Computed values

| Formula | Space group | Functional | Result |
|---|---|---|---|
| SrNiCuGe2 | I-4m2 | DFT (r2SCAN) | cell volume per atom 18.0 Å³/atom |
| ordered Rb<sub>1.5</sub>Li<sub>0.5</sub>S | Ibam | r2SCAN+rVV10 shifted to the HSE06 gap | long-wavelength limit of the optical refractive index n<sub>∞</sub> 1.86; ε<sub>inf</sub> 3.48; index of refraction at 589 nm 1.94; static electronic birefringence 0.058; Δn at 589 nm 0.082; Abbe's number 13 |
| C15H11ClN2O3 | P-1 | r2SCAN + SOC | r2SCAN band gap with spin-orbit coupling 3.45 eV |
| CaMg<sub>9</sub>Zn<sub>2</sub> | I4<sub>1</sub>/amd | DFT (r2SCAN) | distance between the nearest magnesium and zinc atoms 2.85 Å; Mg–Mg nearest-neighbor distance 2.94 Å; distance between the nearest calcium and magnesium atoms 3.65 Å |
| Sc<sub>5</sub>Mg<sub>2</sub>Rh<sub>2</sub>Pt | P4/mbm | DFT (r2SCAN) | ⟨V<sub>Bader</sub>⟩(Sc) 13.0 Å³; ⟨V<sub>Bader</sub>⟩(Mg) 16.2 Å³; ⟨V<sub>Bader</sub>⟩(Rh) 35.9 Å³; ⟨V<sub>Bader</sub>⟩(Pt) 34.6 Å³ |
| Al3PrBr12 | P3_121 | r2SCAN+rVV10 | cell volume per atom 35.1 Å³/atom |
| Sc2RhCuIn4 | Amm2 | DFT (r2SCAN) | Sc-3d N(E<sub>F</sub>) per eV per Sc atom 0.79; Rh-4d N(E<sub>F</sub>) per eV per Rh atom 0.29; Cu-3d N(E<sub>F</sub>) per eV per Cu atom 0.066; In-5s N(E<sub>F</sub>) per eV per In atom 0.026; In-5p N(E<sub>F</sub>) per eV per In atom 0.25 |
| KTlCuBr<sub>6</sub> | P1 | r2SCAN+rVV10 | calculated lowest direct bandgap 1.04 eV; calculated band gap including spin-orbit coupling 0.92 eV |
| SrTcF<sub>6</sub> | R-3m | DFT (r2SCAN) | V<sub>zz</sub> at the Sr nucleus 3.96 ×10²¹ V/m²; EFG asymmetry parameter η at the Sr site 0.00; size of the Sr NMR quadrupolar coupling C<sub>Q</sub> 29.2 MHz; Sr NQR frequency ν<sub>NQR</sub> (highest line) 4.87 MHz; V<sub>zz</sub> at the Tc nucleus -3.15 ×10²¹ V/m²; EFG asymmetry parameter η at the Tc site 0.00 |
| MgAgZn<sub>2</sub> | Pmmn | DFT (r2SCAN) | ⟨V<sub>Bader</sub>⟩(Mg) 5.9 Å³; ⟨V<sub>Bader</sub>⟩(Ag) 22.5 Å³; ⟨V<sub>Bader</sub>⟩(Zn) 17.8 Å³ |
| Sc<sub>3</sub>I<sub>7</sub>Br | P3m1 | r2SCAN+rVV10 | site-resolved magnetic moment (Sc) 0.23 μ_B |
| C<sub>13</sub>H<sub>15</sub>N<sub>3</sub>S | Cc | r2SCAN+rVV10 | electron band mass 5.50 m_0 |
| TlCdAsBr<sub>6</sub> | P312 | hybrid DFT (HSE06) | calculated lowest direct bandgap 3.36 eV; calculated band gap including spin-orbit coupling 2.89 eV; calculated direct band gap with SOC 3.26 eV |
| KLiNpTe<sub>3</sub> | P2<sub>1</sub>/m | r2SCAN+rVV10 | electron effective mass m<sub>n</sub>* (density of states) 8.6 m_0; conduction band effective density of states N<sub>c</sub> at 300 K 6.4e+20 cm⁻³; energy separation to the next conduction band of the same spin 0.03 eV; hole mass 2.4 m_0; valence band DOS mass 5.1 m_0; N<sub>V</sub> (300 K) 2.9e+20 cm⁻³ |
| Mg4Pt5In | P4/mmm | DFT (r2SCAN) | volume-specific absorption cross-section σ<sub>abs</sub>/V of a small sphere in H₂O (400–700 nm) 19 μm²/μm³; volume-specific absorption cross-section σ<sub>abs</sub>/V of a small sphere in H₂O (700–1350 nm) 4.9 μm²/μm³ |
| Sr<sub>2</sub>RhCu<sub>3</sub>Ge<sub>4</sub> | P-4m2 | DFT (r2SCAN) | color coordinate L* 81; a* 1; b* 17; metric chroma C*<sub>ab</sub> 17 |
| ScPd<sub>6</sub>Ge | Amm2 | DFT (r2SCAN) | spectral reflectance R(λ) at 450 nm 53 %; spectral reflectance R(λ) at 550 nm 58 %; spectral reflectance R(λ) at 633 nm 59 %; spectral reflectance R(λ) at 650 nm 59 % |
| Pd<sub>8</sub>Ga<sub>2</sub>Ge | C2/m | DFT (r2SCAN) | unscreened plasma frequency 4.00 eV; RMS Fermi velocity 5.25 ×10⁵ m/s; interconnect figure of merit ρλ 17.1 ×10⁻¹⁶ Ω m²; lowest Drude plasma frequency 3.70 eV; plasma frequency along the direction where it is highest 4.40 eV; electrical resistivity times electron mean free path (ρ·λ) for transport along the best axis 14.4 ×10⁻¹⁶ Ω m² |
| Ce4Pa3UN8 | R-3m | DFT (r2SCAN) | absolute local spin moment on Ce including SOC 0.60 μ_B; absolute local spin moment on U including SOC 0.75 μ_B; total spin magnetic moment with spin-orbit coupling 0.67 μB per formula unit |
| CsRbV<sub>2</sub>Br<sub>8</sub> | R-3 | r2SCAN+U+rVV10 shifted to the HSE06 gap | long-wavelength limit of the optical refractive index n<sub>∞</sub> 1.77; ε<sub>inf</sub> 3.13; index of refraction at 589 nm 1.82; static electronic birefringence 0.000; Δn at 589 nm 0.002; Abbe's number 17 |
| CaCd<sub>2</sub>NpO<sub>6</sub> | R3 | r2SCAN+U | cell volume per atom 14.1 Å³/atom |
| Li3PoO3(OH) | P21/m | r2SCAN+rVV10 | distance between the nearest oxygen and hydrogen atoms 0.97 Å; distance between the nearest lithium and oxygen atoms 1.91 Å; distance between the nearest polonium and oxygen atoms 1.99 Å |
| V3AsN | Cmcm | DFT (r2SCAN) | elastic modulus c<sub>11</sub> 223 GPa; elastic modulus c<sub>12</sub> 112 GPa; elastic modulus c<sub>13</sub> 120 GPa; elastic modulus c<sub>22</sub> 179 GPa; elastic modulus c<sub>23</sub> 124 GPa; elastic modulus c<sub>33</sub> 393 GPa |
| PdPt<sub>6</sub>Cu | Fm-3m | DFT (r2SCAN) | avg. Bader charge (Pd) 0.19 e; avg. Bader charge (Pt) -0.11 e; avg. Bader charge (Cu) 0.50 e |
| Y<sub>4</sub>Pd<sub>15</sub>In | P4/mmm | DFT (r2SCAN) | color coordinate L* 77; a* -1; b* -6; metric chroma C*<sub>ab</sub> 6 |
| MgAl2Te4 | P-42m | r2SCAN+rVV10 | energy above the hull (EAH) 17 meV/atom; cohesive energy E<sub>c</sub> 3.43 eV atom⁻¹; volumetric mass density 4.36 g cm⁻³; formation enthalpy with spin-orbit coupling -0.661 eV atom⁻¹ |
| Ba2GeF8 | C2/m | DFT (r2SCAN) | size of the Ge NMR quadrupolar coupling C<sub>Q</sub> 8.18 MHz; Ge NQR frequency ν<sub>NQR</sub> (highest line) 1.32 MHz |
| VAu<sub>8</sub> | I4/mmm | DFT (r2SCAN) | total magnetic moment per atom 0.00 μB per atom |
| Zn<sub>2</sub>NpO<sub>2</sub>(PO<sub>4</sub>)<sub>2</sub> | C2/m | r2SCAN+U | volume magnetization μ<sub>0M</sub> 0.061 T |
| Li2Cr3PaN6 | C2/m | DFT (r2SCAN) | unscreened plasma frequency 0.90 eV; RMS Fermi velocity 1.24 ×10⁵ m/s; interconnect figure of merit ρλ 80.2 ×10⁻¹⁶ Ω m²; lowest Drude plasma frequency 0.73 eV; plasma frequency along the direction where it is highest 1.11 eV; electrical resistivity times electron mean free path (ρ·λ) for transport along the best axis 56.1 ×10⁻¹⁶ Ω m² |
| NaGdGe<sub>2</sub>O<sub>6</sub> | C2/c | DFT (r2SCAN) | cell volume per atom 13.9 Å³/atom |
| Ba<sub>2</sub>Pd<sub>4</sub>InBi<sub>3</sub> | P-4m2 | r2SCAN+rVV10 | volumetric mass density 9.39 g cm⁻³ |